DFT results

β-Si3N4(0001) with 6.0 × 10¹⁴ F/cm² and 6.0 × 10¹⁴ NH/cm², etch step (*N)2SiF2 + COF2(g) → (*N)SiF3 + *N(COF) (COF2 breaking the Si-N back bond; once the site has reacted with 1 HF; the site also has a dative bond to *NH2), cell area 1.50 nm² / r2SCAN+rVV10 / length of the new Si-F bond in the product 1.66 Å / length of the new N-C bond in the product 1.41 Å
Si(110):H (1 H per top Si), etch step (*Si)(*SiH)2Si• + C2F6(g) → (*Si)(*SiH)2SiF + CF3(CF2)(g) (the dangling bond taking F from C2F6), cell area 1.25 nm² / r2SCAN+rVV10 / length of the new Si-F bond in the product 1.62 Å
amorphous SiO2 with 4.1 F per nm², etch step (*O)3SiF + HF(g) + HF(g) → (*O)2SiF2 + *OH + HF(g) (HF breaking the Si-O back bond, with a second HF as the proton's relay), at the Si that starts bonded to F at 1.56, O at 1.61, O at 1.62 and O at 1.64 Å, whose 1.64 Å bond breaks, 1.45 nm² cell / r2SCAN+rVV10 (remark: one patch of a glass that a learned potential made; one site of one small amorphous model; the surface is metastable, as it has a lower form) / length of the new Si-F bond in the product 1.57 Å / length of the new O-H bond in the product 0.96 Å